Calculated properties

Task: estimate the DFT-PBEsol result for molybdenum monoarsenide [I41md, #109] (remark: without LO-TO splitting).
Answer: top zone-centre optical mode 294 cm⁻¹

Task: estimate the PBEsol+D3(BJ) result for a sheet of BN (remark: without LO-TO splitting).
Answer: top zone-centre optical mode 1406 cm⁻¹

Task: estimate the PET-OMat-S (machine-learned potential) result for IrCo3GeSi3 [R3, #146] (at 7.5 GPa) (remark: without LO-TO splitting).
Answer: top zone-centre optical mode 414 cm⁻¹

Q: What does MACE-MPA-0+D3(BJ) (machine-learned potential) give for HfSSe [P3m1, #156] (+1% biaxial strain in the (0001) plane) (remark: without LO-TO splitting)?
A: The top zone-centre optical mode is 300 cm⁻¹.

Q: What does PET-MAD-S 1.6 (machine-learned potential) give for Au4NF [I-4m2, #119] (remark: without LO-TO splitting)?
A: The top zone-centre optical mode is 459 cm⁻¹.

Task: estimate the PET-MAD-S 1.6 (machine-learned potential) result for Ge4S3Se [R-3m] (remark: without LO-TO splitting).
Answer: top zone-centre optical mode 260 cm⁻¹

Q: What does CHGNet 0.3.0+D3(BJ) (machine-learned potential) give for InTe [P63/mmc] (remark: doubtful: it relaxed to a cell whose proportions differ from the given one's by over 8%; without LO-TO splitting)?
A: The top zone-centre optical mode is 176 cm⁻¹.

Task: estimate the rev-vdW-DF2 result for ordered Ta0.5Nb0.5P [Imm2, #44] (+1% biaxial strain in the (001) plane) (remark: without LO-TO splitting).
Answer: top zone-centre optical mode 394 cm⁻¹

Task: estimate the DFT (LDA) result for ordered SnS0.25Se0.5Te0.25 [Pmmm, #47] (remark: without LO-TO splitting).
Answer: top zone-centre optical mode 169 cm⁻¹

Q: What does DFT-PBEsol give for TaCr2 [P63/mmc] (remark: without LO-TO splitting)?
A: The top zone-centre optical mode is 397 cm⁻¹.

Task: estimate the Stillinger-Weber (force field) result for a sheet of WMoSe4 (+1.5% uniaxial strain in its plane, at right angles to a shortest lattice vector) (remark: without LO-TO splitting).
Answer: top zone-centre optical mode 392 cm⁻¹

Q: What does PET-OMat-S (machine-learned potential) give for TiMoRu2 intermetallic [P4/mmm, #123] (remark: without LO-TO splitting)?
A: The top zone-centre optical mode is 282 cm⁻¹.

Task: estimate the PET-OMAD-S+D3(BJ) (machine-learned potential) result for ordered InTe0.5Se0.5 [R3m, #160] (remark: without LO-TO splitting).
Answer: top zone-centre optical mode 213 cm⁻¹

Task: estimate the DFT-PBEsol result for ordered ZnS0.5Se0.5 [R3m, #160] (+1.2% uniaxial strain along [0001]) (remark: without LO-TO splitting).
Answer: top zone-centre optical mode 295 cm⁻¹

Task: estimate the DFT-PBE result for the manganese cobalt aluminum silicide MnCoAlSi [F-43m, #216] (remark: without LO-TO splitting).
Answer: top zone-centre optical mode 366 cm⁻¹

Q: What does AM05 give for lanthanum copper oxysulfide [P4/nmm, #129] (remark: without LO-TO splitting)?
A: The top zone-centre optical mode is 464 cm⁻¹.